DFT results

| Formula | Symmetry | Theory | Result |
|---|---|---|---|
| Ca2Pt5Au5 | Pmmm, orthorhombic | r²SCAN | unscreened plasma energy of free electrons 4.36 eV; least unscreened plasma energy over polarisations 3.66 eV; plasmonic quality −ε1/ε2 at 633 nm 0.30; sunlight absorbed by an opaque piece 40 %; daylight through a 10 nm film 25 %; width of hyperbolic range 0.00 eV |
| TaIrTe4 | Cm, monoclinic | r2SCAN+rVV10 | bulk modulus 39 GPa |
| Ca3Y3Pt4 | Amm2 | r²SCAN | reflectance (450 nm) 44 %; reflectance (550 nm) 47 %; reflectance (633 nm) 55 %; reflectance (650 nm) 56 % |
| C22H26CdN8O6 | P-1 | HSE06 | theoretical band gap 4.5 eV |